DFT results

Within GGA-PBEsol, one adsorbed Si atom on an Al(100) substrate (remark: not checked against measurements) is found to have an adsorption energy from the free atom (negative if bound) of -4.812 eV.